Compound & Case & Theory & Remark & +1/0 trap level above the In$_{0.5}$Ga$_{0.5}$As valence band edge [eV] \\
\hline
interstitial H near the interface of Al2O3 on As-terminated In0.5Ga0.5As(001) & 9.2 Å into the In0.5Ga0.5As from interface 1, the upper As-terminated (001) face of In0.5Ga0.5As against Al2O3, bonded to 1 As + 1 In at charge +1, bonded to 1 Ga at charge -1 & r2SCAN meta-GGA & one site in one model; one charge is only metastable; the same calculation in HSE06 missed its lab check & 0.84 \\